Calculated properties

Task: estimate the r2SCAN with spin–orbit coupling result for electrons in the conduction band of tetragonal Ga₅AgSe₄S₄ (space group P4̄2m, #111) (remark: The undoped crystal's own electrons and holes change the coefficient by 10 μV/K or more up to 10¹⁸ per cm³ at 900 K, and the second set's often at heavier doping and lower temperature too. Those values hang on the gap, and on giving electrons and holes the same relaxation time. r2SCAN usually makes a gap too narrow. HSE06 gives these bands a gap of 1.49 eV).
Answer: maximum PF/τ at 300 K 4.4 ×10¹⁰ W/(m K² s), maximum PF/τ at 600 K 16 ×10¹⁰ W/(m K² s) and maximum PF/τ at 900 K 30 ×10¹⁰ W/(m K² s)

Q: What does r2SCAN with spin–orbit coupling give for p-type conduction in monoclinic CaHPO₄·2H₂O (space group Cc, #9) (remark: The holes are so heavy that they may hop rather than move in bands, which the calculation assumes)?
A: The maximum PF/τ at 300 K is 8.2 ×10¹⁰ W/(m K² s), the maximum PF/τ at 600 K is 7.8 ×10¹⁰ W/(m K² s) and the maximum PF/τ at 900 K is 6.6 ×10¹⁰ W/(m K² s).

Q: What does r2SCAN with spin–orbit coupling give for holes in Ca3AsCl3 (space group Pm-3m)?
A: The peak thermoelectric power factor per relaxation time at 600 K for a thermopower magnitude of 100 μV/K or more is 18 ×10¹⁰ W/(m K² s).

Q: What does HSE06 with spin–orbit coupling give for p-type conduction in triclinic CaNa₂P₂O₇ (space group P1̄, #2) (remark: The holes are so heavy that they may hop rather than move in bands, which the calculation assumes)?
A: The maximum PF/τ at 300 K is 7.4 ×10¹⁰ W/(m K² s), the maximum PF/τ at 600 K is 6.8 ×10¹⁰ W/(m K² s) and the maximum PF/τ at 900 K is 6.3 ×10¹⁰ W/(m K² s).

Q: What does HSE06 with spin–orbit coupling give for p-type conduction in cubic HgKF₃ (space group Pm3̄m, #221)?
A: The maximum PF/τ at 300 K is 35 ×10¹⁰ W/(m K² s), the maximum PF/τ at 600 K is 64 ×10¹⁰ W/(m K² s) and the maximum PF/τ at 900 K is 91 ×10¹⁰ W/(m K² s).

Q: What does HSE06 with spin–orbit coupling give for electrons in the conduction band of orthorhombic C₄H₁₄F₅InN₂ (space group Ibam, #72)?
A: The maximum PF/τ at 300 K is 6.4 ×10¹⁰ W/(m K² s), the maximum PF/τ at 600 K is 16 ×10¹⁰ W/(m K² s) and the maximum PF/τ at 900 K is 24 ×10¹⁰ W/(m K² s).

Task: estimate the r2SCAN with spin–orbit coupling result for p-type conduction in orthorhombic Ga₂Rh₂Sr (space group Fddd, #70) (remark: The undoped crystal's own electrons and holes change the coefficient by 10 μV/K or more up to 10¹⁹ per cm³ at 300 K, up to 10²⁰ at 600 K and up to 10²¹ at 900 K, and the second set's often at heavier doping and lower temperature too. Those values, of which some even have their sign reversed, hang on the gap, and on giving electrons and holes the same relaxation time. HSE06 gives these bands a gap of 0.05 eV).
Answer: peak thermoelectric power factor per relaxation time at 300 K for a thermopower magnitude of 100 μV/K or more 39 ×10¹⁰ W/(m K² s)

Q: What does r2SCAN with spin–orbit coupling give for holes in K2S5 (space group P212121)?
A: The maximum PF/τ at 300 K is 5.2 ×10¹⁰ W/(m K² s), the maximum PF/τ at 600 K is 7.0 ×10¹⁰ W/(m K² s) and the maximum PF/τ at 900 K is 8.1 ×10¹⁰ W/(m K² s).

Task: estimate the HSE06 with spin–orbit coupling result for electrons in the conduction band of columbite-type V₂ZnO₆.
Answer: maximum PF/τ at 300 K 7.2 ×10¹⁰ W/(m K² s), maximum PF/τ at 600 K 12 ×10¹⁰ W/(m K² s) and maximum PF/τ at 900 K 13 ×10¹⁰ W/(m K² s)

Q: What does HSE06 with spin–orbit coupling give for electrons in BaLa2O4 (space group Cmcm)?
A: The maximum PF/τ at 300 K is 3.7 ×10¹⁰ W/(m K² s), the maximum PF/τ at 600 K is 10 ×10¹⁰ W/(m K² s) and the maximum PF/τ at 900 K is 18 ×10¹⁰ W/(m K² s).

Task: estimate the r2SCAN with spin–orbit coupling result for electrons in the conduction band of monoclinic Ga₂Se₂S (space group Cc, #9).
Answer: peak thermoelectric power factor per relaxation time at 300 K for a thermopower magnitude of 100 μV/K or more 1.9 ×10¹⁰ W/(m K² s) and peak thermoelectric power factor per relaxation time at 600 K for a thermopower magnitude of 100 μV/K or more 5.1 ×10¹⁰ W/(m K² s)

Q: What does r2SCAN with spin–orbit coupling give for p-type conduction in tetragonal BiAg₅F₈ (space group I4̄m2, #119) (remark: The holes are so heavy that they may hop rather than move in bands, which the calculation assumes)?
A: The maximum PF/τ at 300 K is 12 ×10¹⁰ W/(m K² s), the maximum PF/τ at 600 K is 14 ×10¹⁰ W/(m K² s) and the maximum PF/τ at 900 K is 14 ×10¹⁰ W/(m K² s).

Q: What does HSE06 with spin–orbit coupling give for holes in SrCdGe (space group Pnma)?
A: The maximum PF/τ at 300 K is 4.2 ×10¹⁰ W/(m K² s), the maximum PF/τ at 600 K is 11 ×10¹⁰ W/(m K² s) and the maximum PF/τ at 900 K is 18 ×10¹⁰ W/(m K² s).

Task: estimate the r2SCAN with spin–orbit coupling result for p-type conduction in monoclinic GaCuOS (space group P2₁/c, #14) (remark: The undoped crystal's own electrons and holes change the coefficient by 10 μV/K or more up to 10¹⁹ per cm³ at 600 K and up to 10²⁰ at 900 K, and the second set's often at heavier doping and lower temperature too. Those values, of which some even have their sign reversed, hang on the gap, and on giving electrons and holes the same relaxation time. r2SCAN usually makes a gap too narrow. HSE06 gives these bands a gap of 1.33 eV).
Answer: maximum PF/τ at 300 K 22 ×10¹⁰ W/(m K² s), maximum PF/τ at 600 K 42 ×10¹⁰ W/(m K² s) and maximum PF/τ at 900 K 52 ×10¹⁰ W/(m K² s)

Q: What does r2SCAN with spin–orbit coupling give for p-type conduction in orthorhombic HfPbS₃ (space group Pnma, #62)?
A: The maximum PF/τ at 300 K is 8.0 ×10¹⁰ W/(m K² s), the maximum PF/τ at 600 K is 16 ×10¹⁰ W/(m K² s) and the maximum PF/τ at 900 K is 24 ×10¹⁰ W/(m K² s).

Task: estimate the r2SCAN with spin–orbit coupling result for p-type conduction in tetragonal ZnCdSe₂ (space group P4̄m2, #115).
Answer: peak thermoelectric power factor per relaxation time at 300 K for a thermopower magnitude of 100 μV/K or more 6.8 ×10¹⁰ W/(m K² s) and peak thermoelectric power factor per relaxation time at 600 K for a thermopower magnitude of 100 μV/K or more 23 ×10¹⁰ W/(m K² s)

Q: What does HSE06 with spin–orbit coupling give for electrons in Pb4Zr3TiO12 (space group Cm)?
A: The maximum PF/τ at 300 K is 6.0 ×10¹⁰ W/(m K² s), the maximum PF/τ at 600 K is 19 ×10¹⁰ W/(m K² s) and the maximum PF/τ at 900 K is 30 ×10¹⁰ W/(m K² s).

Q: What does r2SCAN with spin–orbit coupling give for holes in Ag2CuPO4 (space group P1) (remark: The undoped crystal's own electrons and holes change the coefficient by 10 μV/K or more up to 10¹⁹ per cm³ at 600 K and up to 10²⁰ at 900 K, and the second set's often at heavier doping and lower temperature too. Those values, of which some even have their sign reversed, hang on the gap, and on giving electrons and holes the same relaxation time. r2SCAN usually makes a gap too narrow. HSE06 gives these bands a gap of 1.60 eV)?
A: The maximum PF/τ at 300 K is 11 ×10¹⁰ W/(m K² s), the maximum PF/τ at 600 K is 23 ×10¹⁰ W/(m K² s) and the maximum PF/τ at 900 K is 27 ×10¹⁰ W/(m K² s).

Task: estimate the HSE06 with spin–orbit coupling result for electrons in the conduction band of trigonal GaBiTeO₆ (space group P312, #149).
Answer: peak thermoelectric power factor per relaxation time at 300 K for a thermopower magnitude of 100 μV/K or more 4.8 ×10¹⁰ W/(m K² s)

Q: What does HSE06 with spin–orbit coupling give for electrons in the conduction band of hexagonal AgLaO₂ (space group P6₃/mmc, #194)?
A: The maximum PF/τ at 300 K is 16 ×10¹⁰ W/(m K² s), the maximum PF/τ at 600 K is 37 ×10¹⁰ W/(m K² s) and the maximum PF/τ at 900 K is 54 ×10¹⁰ W/(m K² s).

Task: estimate the r2SCAN with spin–orbit coupling result for p-type conduction in antiperovskite Mg₃AsN (space group Pm3̄m, #221).
Answer: maximum PF/τ at 300 K 5.6 ×10¹⁰ W/(m K² s), maximum PF/τ at 600 K 22 ×10¹⁰ W/(m K² s) and maximum PF/τ at 900 K 51 ×10¹⁰ W/(m K² s)

Task: estimate the HSE06 with spin–orbit coupling result for electrons in the conduction band of tetragonal GaCd₂AgTe₄ (space group I4̄2m, #121).
Answer: maximum PF/τ at 300 K 1.2 ×10¹⁰ W/(m K² s), maximum PF/τ at 600 K 3.3 ×10¹⁰ W/(m K² s) and maximum PF/τ at 900 K 9.7 ×10¹⁰ W/(m K² s)

Task: estimate the HSE06 hybrid DFT result for holes in CsSmS2 (space group R-3m).
Answer: peak thermoelectric power factor per relaxation time at 300 K for a thermopower magnitude of 100 μV/K or more 11 ×10¹⁰ W/(m K² s)

Task: estimate the HSE06 with spin–orbit coupling result for electrons in ScSeS (space group P-1).
Answer: maximum PF/τ at 300 K 44 ×10¹⁰ W/(m K² s), maximum PF/τ at 600 K 68 ×10¹⁰ W/(m K² s) and maximum PF/τ at 900 K 77 ×10¹⁰ W/(m K² s)

Task: estimate the HSE06 with spin–orbit coupling result for electrons in the conduction band of triclinic Al₃SrLiN₄ (space group P1̄, #2).
Answer: peak thermoelectric power factor per relaxation time at 300 K for a thermopower magnitude of 100 μV/K or more 3.3 ×10¹⁰ W/(m K² s) and peak thermoelectric power factor per relaxation time at 600 K for a thermopower magnitude of 100 μV/K or more 26 ×10¹⁰ W/(m K² s)

Task: estimate the r2SCAN with spin–orbit coupling result for electrons in the conduction band of monoclinic WSr₂O₅ (space group C2/c, #15).
Answer: maximum PF/τ at 300 K 8.3 ×10¹⁰ W/(m K² s), maximum PF/τ at 600 K 21 ×10¹⁰ W/(m K² s) and maximum PF/τ at 900 K 32 ×10¹⁰ W/(m K² s)

Q: What does HSE06 with spin–orbit coupling give for p-type conduction in orthorhombic InCuS₂ (space group Pna2₁, #33)?
A: The maximum PF/τ at 300 K is 9.7 ×10¹⁰ W/(m K² s), the maximum PF/τ at 600 K is 29 ×10¹⁰ W/(m K² s) and the maximum PF/τ at 900 K is 45 ×10¹⁰ W/(m K² s).

Task: estimate the r2SCAN with spin–orbit coupling result for electrons in the conduction band of rhombohedral Sr₂NBr (space group R3̄m, #166).
Answer: maximum PF/τ at 300 K 11 ×10¹⁰ W/(m K² s), maximum PF/τ at 600 K 34 ×10¹⁰ W/(m K² s) and maximum PF/τ at 900 K 62 ×10¹⁰ W/(m K² s)

Task: estimate the HSE06 with spin–orbit coupling result for electrons in the conduction band of orthorhombic La₂Ba₂O₅ (space group Pnma, #62).
Answer: maximum PF/τ at 300 K 2.9 ×10¹⁰ W/(m K² s), maximum PF/τ at 600 K 7.3 ×10¹⁰ W/(m K² s) and maximum PF/τ at 900 K 12 ×10¹⁰ W/(m K² s)

Task: estimate the r2SCAN with spin–orbit coupling result for electrons in the conduction band of monoclinic In₂Ag₂Te₃Se (space group C2, #5) (remark: The undoped crystal's own electrons and holes change the coefficient by 10 μV/K or more up to 10¹⁸ per cm³ at 900 K, and the second set's often at heavier doping and lower temperature too. Those values hang on the gap, and on giving electrons and holes the same relaxation time. r2SCAN usually makes a gap too narrow. HSE06 gives these bands a gap of 0.79 eV).
Answer: maximum PF/τ at 300 K 0.90 ×10¹⁰ W/(m K² s), maximum PF/τ at 600 K 2.5 ×10¹⁰ W/(m K² s) and maximum PF/τ at 900 K 5.3 ×10¹⁰ W/(m K² s)

Task: estimate the HSE06 with spin–orbit coupling result for electrons in the conduction band of orthorhombic BeZnSe₂ (space group Pmn2₁, #31).
Answer: peak thermoelectric power factor per relaxation time at 300 K for a thermopower magnitude of 100 μV/K or more 22 ×10¹⁰ W/(m K² s)

Task: estimate the r2SCAN with spin–orbit coupling result for electrons in the conduction band of rhombohedral BiBa₂SbO₆.
Answer: maximum PF/τ at 300 K 9.5 ×10¹⁰ W/(m K² s), maximum PF/τ at 600 K 31 ×10¹⁰ W/(m K² s) and maximum PF/τ at 900 K 53 ×10¹⁰ W/(m K² s)